Simulation summary

r2SCAN+rVV10 predicts that monoclinic Ag2BeSiSe4 [Pc] has a net magnetic moment of 0.00 μB/atom. r2SCAN predicts that Ti2GeO6 [I41/amd] has a net magnetic moment of 0.00 μB/atom. r2SCAN+rVV10 gives cubic scandium(III) selenide [Ia-3] a net magnetic moment of 0.00 μB/atom. PBEsol predicts that rhombohedral HfTiCN [R3m] has a net magnetic moment of 0.00 μB/atom. SCAN gives rhombohedral Hf3Hg2C2 [R-3m] a net magnetic moment of 0.00 μB/atom. r2SCAN+rVV10 predicts that K6Bi2O [R-3] has a net magnetic moment of 0.00 μB/atom. HSE06 gives monoclinic NiCu11Ge3Sb [P21/m] a net magnetic moment of 0.00 μB/atom. r2SCAN0 gives rhombohedral cadmium chloride [R-3m] a net magnetic moment of 0.00 μB/atom. HSEsol predicts that rhombohedral ordered BSe0.5S0.5 [R3m] has a net magnetic moment of 0.00 μB/atom. r2SCAN gives rhombohedral Ti4GeC3 [R-3m] a net magnetic moment of 0.00 μB/atom. r2SCAN predicts that trigonal U4Zr5C9 [P-3m1] has a net magnetic moment of 0.00 μB/atom. HSE06 gives tetragonal Ca4PbO5 [I4/m] a net magnetic moment of 0.00 μB/atom. r2SCAN predicts that monoclinic Pt3ZnSi5 [C2/c] has a net magnetic moment of 0.00 μB/atom. r2SCAN+rVV10 predicts that orthorhombic ZnBe2Se3 [Imm2] has a net magnetic moment of 0.00 μB/atom. HSE06+D3 gives wurtzite cadmium sulfide a net magnetic moment of 0.00 μB/atom. r2SCAN+rVV10 predicts that monoclinic CsY16Ni14Bi14Te4 [Pm] has a net magnetic moment of 0.00 μB/atom. r2SCAN predicts that NaGdAg6V8O8F32 [P1] (remark: the magnetic order is undecided) has a net magnetic moment of 0.16 μB/atom. r2SCAN+rVV10 gives orthorhombic Ag2TiS3 [Cmce] a net magnetic moment of 0.00 μB/atom. HSE06 gives tetragonal calcium fluoride [P42/mnm] a net magnetic moment of 0.00 μB/atom. HSE06 gives Ca7Zn16GeSb16 [Cm] a net magnetic moment of 0.00 μB/atom. r2SCAN+rVV10 predicts that cubic Rb3BiO3 [P213] has a net magnetic moment of 0.00 μB/atom. r2SCAN+rVV10 gives cubic Ba3MgIr2 [Fd-3m] (remark: the magnetic order is undecided) a net magnetic moment of 0.16 μB/atom. r2SCAN+U+rVV10 predicts that orthorhombic lithium molybdate [Pnma] has a net magnetic moment of 0.00 μB/atom. r2SCAN+rVV10 predicts that RbNbMo2Se6 [P-62m] has a net magnetic moment of 0.00 μB/atom.